Calculated properties

Cu2O(100) with 5.6 bridging OH/nm² (model of native copper oxide), reaction MoO2Br2 → MoO2Br* + Br* (with one of the surface's OH pulled off it and onto the Mo), at a gas pressure of 10 Pa, in a 1.43 nm² simulation cell
functional: transition-state theory on r2SCAN+rVV10
remark: this method missed its lab check on sticking probabilities; an electron probably moves on adsorption; the product can fall back, so it assumes a further step that takes 1 s
log10 of net reaction events per site per second at 150 °C, disregarding competing reactions: 4.1
log10 of net reaction events per site per second at 250 °C, disregarding competing reactions: 3.5
log10 of net reaction events per site per second at 350 °C, disregarding competing reactions: 1.1
log10 of net reaction events per site per second at 450 °C, disregarding competing reactions: -0.9

methylated amorphous SiO2 with 2.8 Si-CH3/nm² and 1.4 OH/nm² (model of SiOCH), reaction [C4H12NSi]* + Ru(C6H6)(chd) → [C4H12NSi]Ru(C6H6)* + chd (Ru(C6H6)(chd) = (benzene)(1,3-cyclohexadiene)ruthenium) at a full inhibitor layer of bis(dimethylamino)dimethylsilane (bound by SiMe2(NMe2)2 + H* → SiC4H12N* + C2H7N; 0.7 per nm²), at a gas pressure of 10 Pa, in a 1.45 nm² simulation cell
functional: transition-state theory on r2SCAN+rVV10
remark: not checked against measurements; from a constrained structure, not a true saddle; one patch of a glass that a learned potential made; the products lie above the transition state; the slab may have a lower form; with estimated vibrations
log10 of net reaction events per site per second at 150 °C, disregarding competing reactions: -24.4
log10 of net reaction events per site per second at 250 °C, disregarding competing reactions: -19.9
log10 of net reaction events per site per second at 350 °C, disregarding competing reactions: -17.0

clean Mo(110) surface, reaction Mo(PhEt)2 → C16H19Mo* + H* (by C-H scission; Mo(PhEt)2 = bis(ethylbenzene)molybdenum) at a full inhibitor layer of butylphosphonic acid (bound by BuPO3H2 → PC4H10O3* + ½ H2; 5.9 per nm²), less one molecule per cell,, at a gas pressure of 10 Pa, in a 1.54 nm² simulation cell
functional: transition-state theory on r2SCAN+rVV10
remark: not checked against measurements; a structure isn't fully relaxed; from a constrained structure, not a true saddle; the final products' energy is unknown; the reference layer relaxed to a lower form; with estimated vibrations
log10 of net reaction events per site per second at 150 °C, disregarding competing reactions: -51.2
log10 of net reaction events per site per second at 250 °C, disregarding competing reactions: -41.8
log10 of net reaction events per site per second at 350 °C, disregarding competing reactions: -35.4

amorphous HfO2 surface with an OH density of 6.7 nm⁻², reaction O-H* + Hf(MeCp)2Me2 → O-Hf(MeCp)Me2* + MeCpH (Hf(MeCp)2Me2 = dimethylbis(methylcyclopentadienyl)hafnium) at a full inhibitor layer of (dimethylamino)trimethylsilane (bound by SiMe3(NMe2) + H* → SiC3H9* + C2H7N; 2.5 per nm²), at a gas pressure of 10 Pa, in a 1.19 nm² simulation cell
functional: transition-state theory on ωB97M-V//r2SCAN+rVV10
remark: not checked against measurements; from a constrained structure, not a true saddle; one patch of a glass that a learned potential made; the final products' energy is unknown; with estimated vibrations
log10 of net reaction events per site per second at 150 °C, disregarding competing reactions: -39.4
log10 of net reaction events per site per second at 250 °C, disregarding competing reactions: -32.4
log10 of net reaction events per site per second at 350 °C, disregarding competing reactions: -27.6

amorphous Al2O3 with 7.2 OH per nm², reaction O-H* + MoOCl4 → O-MoOCl3* + HCl at a full inhibitor layer of acetic acid (bound by AcOH + OH* → C2H3O2* + H2O; 5.4 per nm²), 1.11 nm² cell, gas at 10 Pa
functional: transition-state theory on HSE06-D3(BJ)//r2SCAN+rVV10
remark: not checked against measurements; one patch of a glass that a learned potential made; the reference layer relaxed to a lower form; the slab has a lower form; with estimated vibrations
log10 of net reaction events per site per second at 250 °C, disregarding competing reactions: -20.7
log10 of net reaction events per site per second at 400 °C, disregarding competing reactions: -16.2
log10 of net reaction events per site per second at 550 °C, disregarding competing reactions: -13.3

NH2/NH-terminated amorphous Si3N4 (4.3 NH2/nm², 4.3 NH/nm²), reaction WF6 → WF5* + F* at a full inhibitor layer of acetylacetone (enol) (bound by Hacac + NH2* → C5H7O2* + NH3; 3.4 per nm²), less one molecule per cell,, at a gas pressure of 10 Pa, in a 1.16 nm² simulation cell
functional: transition-state theory on r2SCAN+rVV10
remark: not checked against measurements; a product has no bond to the surface, and might desorb; a surface atom is drawn up, over an unknown barrier; an unconfirmed saddle; its edge-sharing tetrahedra may be unusually reactive; one patch of a glass that a learned potential made; the slab has a lower form; with estimated vibrations
log10 of net reaction events per site per second at 250 °C, disregarding competing reactions: -10.3
log10 of net reaction events per site per second at 400 °C, disregarding competing reactions: -7.8
log10 of net reaction events per site per second at 550 °C, disregarding competing reactions: -6.2

amorphous MoO3 with 4.1 OH/nm² (model of the native oxide on Mo), reaction Hf(NMe2)4 → Hf(NMe2)3* + NMe2* (Hf(NMe2)4 = tetrakis(dimethylamido)hafnium) at a full inhibitor layer of (dimethylamino)trimethylsilane (bound by SiMe3(NMe2) + H* → SiC3H9* + C2H7N; 2.7 per nm²), less one molecule per cell,, at a gas pressure of 10 Pa, in a 1.46 nm² simulation cell
functional: transition-state theory on r2SCAN+rVV10
remark: not checked against measurements; from a constrained structure, not a true saddle; one patch of a glass that a learned potential made; the product can fall back, so it assumes a further step that takes 1 s; with estimated vibrations
log10 of net reaction events per site per second at 150 °C, disregarding competing reactions: -3.8
log10 of net reaction events per site per second at 250 °C, disregarding competing reactions: -5.1
log10 of net reaction events per site per second at 350 °C, disregarding competing reactions: -6.9

amorphous TiO2 with 4.1 OH per nm², reaction [C4H9S]* + Hf(NMe2)4 → NMe2* + [C4H9S]Hf(NMe2)3 (Hf(NMe2)4 = tetrakis(dimethylamido)hafnium) at a full inhibitor layer of butanethiol (bound by BuSH + OH* → C4H9S* + H2O; 2.7 per nm²), less one molecule per cell,, 1.46 nm² cell, gas at 10 Pa
functional: transition-state theory on HSE06-D3(BJ)//r2SCAN+rVV10
remark: not checked against measurements; no saddle was found; one patch of a glass that a learned potential made; the adsorbed product is only the whole precursor, with a bridging ligand; the products lie above the transition state; with estimated vibrations
log10 of net reaction events per site per second at 150 °C, disregarding competing reactions: -1.3
log10 of net reaction events per site per second at 250 °C, disregarding competing reactions: 2.7
log10 of net reaction events per site per second at 350 °C, disregarding competing reactions: 2.9

Ge(100)-(2×1), with one H on each dimer atom, reaction Ge-H* + SiMe3(NMe2) → Ge-SiMe3* + HNMe2 (SiMe3(NMe2) = (dimethylamino)trimethylsilane), 1.28 nm² cell, gas at 10 Pa
functional: transition-state theory on HSE06-D3(BJ)//r2SCAN+rVV10
remark: r2SCAN+rVV10 missed its lab check on sticking probabilities
log10 of net reaction events per site per second at 150 °C, disregarding competing reactions: -6.9
log10 of net reaction events per site per second at 250 °C, disregarding competing reactions: -5.9
log10 of net reaction events per site per second at 350 °C, disregarding competing reactions: -5.3
log10 of net reaction events per site per second at 450 °C, disregarding competing reactions: -4.8

bare TiN(100) slab, reaction HfCp2Me2 → C12H15Hf* + H* (by C-H scission, with the H going to the surface's N; HfCp2Me2 = bis(cyclopentadienyl)dimethylhafnium), at a gas pressure of 10 Pa, in a 1.16 nm² simulation cell
functional: transition-state theory on rev-vdW-DF2//r2SCAN+rVV10
remark: this method missed its lab check on sticking probabilities; the product can fall back, so it assumes a further step that takes 1 s; with estimated vibrations
log10 of net reaction events per site per second at 150 °C, disregarding competing reactions: -14.1
log10 of net reaction events per site per second at 250 °C, disregarding competing reactions: -13.9
log10 of net reaction events per site per second at 350 °C, disregarding competing reactions: -13.8
log10 of net reaction events per site per second at 450 °C, disregarding competing reactions: -13.6

clean Ru(0001) surface, reaction [C6H5N]H* + Ta(NMe2)5 → [C6H5N]Ta(NMe2)4* + HNMe2 (Ta(NMe2)5 = pentakis(dimethylamido)tantalum) at a full inhibitor layer of aniline (bound by aniline → C6H6N* + ½ H2; 1.9 per nm²), less one molecule per cell,, at a gas pressure of 10 Pa, in a 1.57 nm² simulation cell
functional: transition-state theory on r2SCAN+rVV10
remark: not checked against measurements; with estimated vibrations
log10 of net reaction events per site per second at 150 °C, disregarding competing reactions: -3.5
log10 of net reaction events per site per second at 250 °C, disregarding competing reactions: -4.0
log10 of net reaction events per site per second at 350 °C, disregarding competing reactions: -4.4

bare W(110), reaction [C6H5N]H* + Mo(NtBu)2(NMe2)2 → [C6H5N]Mo(NtBu)2(NMe2)* + HNMe2 (Mo(NtBu)2(NMe2)2 = bis(tert-butylimido)bis(dimethylamido)molybdenum) at a full inhibitor layer of aniline (bound by aniline → C6H6N* + ½ H2; 2.0 per nm²), 1.48 nm² cell, gas at 10 Pa
functional: transition-state theory on optB88-vdW//r2SCAN+rVV10
remark: not checked against measurements; from a constrained structure, not a true saddle; with estimated vibrations
log10 of net reaction events per site per second at 150 °C, disregarding competing reactions: 4.0
log10 of net reaction events per site per second at 250 °C, disregarding competing reactions: 2.5
log10 of net reaction events per site per second at 350 °C, disregarding competing reactions: 1.1